MN15-L gives Cs₃SO₄F (P4̄3m) a mean electron mass of 0.51 electron masses.